## SrCaLa2Rh (P4/mmm)
r²SCAN results
remark: metallic, and in good metals electrons carry most of the heat
bulk over shear modulus: 2.01
longitudinal sound speed: 3.57 km/s
transverse sound speed: 1.95 km/s
mean sound speed: 2.18 km/s
Debye temperature: 193 K
minimum lattice thermal conductivity: 0.37 W/(m K)

## Ca2Mn2Si4O11(OH)4·2H2O (C2)
r²SCAN+U results
bulk over shear modulus: 1.76
longitudinal sound speed: 6.98 km/s
transverse sound speed: 3.97 km/s
mean sound speed: 4.42 km/s
Debye temperature: 606 K
minimum lattice thermal conductivity: 1.8 W/(m K)

## ScIn2CrO6 (R3)
r²SCAN+U results
bulk over shear modulus: 2.23
longitudinal sound speed: 7.07 km/s
transverse sound speed: 3.75 km/s
mean sound speed: 4.19 km/s
Debye temperature: 550 K
minimum lattice thermal conductivity: 1.6 W/(m K)

## β-sodium aluminate
r²SCAN results
bulk over shear modulus: 1.89
longitudinal sound speed: 7.36 km/s
transverse sound speed: 4.10 km/s
mean sound speed: 4.57 km/s
Debye temperature: 589 K
minimum lattice thermal conductivity: 1.6 W/(m K)